Computed values

Within r2SCAN, CaHN [Pnma] (on the lattice of SrHN) (remark: without LO-TO splitting) is found to have a highest zone-center phonon of 3311 cm-1.
Within MACE-MPA-0+D3(BJ) (machine-learned potential), Cd3ZnO4 [P-43m] (remark: without LO-TO splitting) is found to have a highest zone-center phonon of 490 cm-1.
AsSeCl [P3m1] (+1.5% biaxial strain in the (0001) plane) was studied in r²SCAN+D3(BJ) (remark: without LO-TO splitting), where its highest zone-center phonon equals 272 cm-1.
Within PET-MAD-S 1.6 (machine-learned potential), TiPtAl [P63/mmc] (remark: without LO-TO splitting) is found to have a highest zone-center phonon of 335 cm-1.